Calculated properties

Task: estimate the PBEsol on HSE06 geometries result for a V(O)-V(O) pair in monoclinic Ga2O3 (charge +1, spin 1/2, on the O site with 3 Ga at a mean 1.91 Å and the O site with 3 Ga at a mean 1.87 Å, about C1 symmetry, nucleus: Ga with 2 O at 1.90 to 1.92 Å and 1 Ga at 2.56 Å, with the most spin) (remark: this charge is never the stable one; the sign means little, as η is near 1).
Answer: quadrupole coupling eQVzz/h of ⁶⁹Ga 44.9 MHz

Q: What does PBE0-D3(BJ) give for the gas-phase reaction HfEt(OMe)3 → Hf(OMe)3 + Et (remark: not checked against measurements)?
A: The reaction entropy at 298 K and 1 bar is 191 J/(mol K).